RbScMo2O8 (P-3m1)
functional: r2SCAN
computed energy band gap: 4.12 eV

trigonal LaAgCdAs2 (P3m1, trigonal)
functional: DD-RSH-CAM with spin-orbit coupling
computed energy band gap: 0.78 eV

tetragonal CaPdF4 (I4/mcm, tetragonal)
functional: HSE06
computed energy band gap: 3.43 eV

TlBa4S5 (I4/m)
functional: r2SCAN
computed energy band gap: 0.00 eV

tetragonal GeAs4S4 (I4_1/a, tetragonal)
functional: HSE06
computed energy band gap: 2.30 eV

tetragonal Pd5InGe (P4/mmm, tetragonal)
functional: r2SCAN
computed energy band gap: 0.00 eV

SrAs (P-62m)
functional: HSE06
computed energy band gap: 0.66 eV

monoclinic InCrS2 (Cm, monoclinic)
functional: r2SCAN+rVV10
computed energy band gap: 0.85 eV